## isolated slab with 8 metal-atom layers built from bulk P42/nmc ZrO₂ in the (112) orientation, indexed with a = 3.6 Å, b = 3.6 Å, c = 5.2 Å, coverage of 1 NH₃ per 37 Å² on each surface
one-shot HSE06 on r²SCAN+rVV10 orbitals and geometries results
remark: not checked against measurements; it may have no barrier to the lower form; sensitive to the arrangement of H; only metastable
ionization energy shift with respect to the bare film (referenced to the bulk band edge, average of both faces): 1.08 eV

## free-standing (100) slab of polar orthorhombic (Pca21) HfO₂ with 8 cation layers, polar axis along c, 2 H₂O adsorbed on each surface per 25 Å² cell
one-shot HSE06 on r²SCAN+rVV10 orbitals and geometries results
remark: not checked against measurements; sensitive to the arrangement of H
ionization energy shift with respect to the bare film (referenced to the bulk band edge, average of both faces): -1.79 eV

## a free-standing (111) film of 5 cation layers cut from polar orthorhombic (Pca21) Hf0.5Zr0.5O2, polar axis c, Hf and Zr in alternate planes, with 2 × (O replaced by NH) on each face per 45 Å² cell
one-shot HSE06 on r²SCAN+rVV10 orbitals and geometries results
remark: not checked against measurements; sensitive to the arrangement of H
ionization energy shift with respect to the bare film (referenced to the bulk band edge, average of both faces): -1.13 eV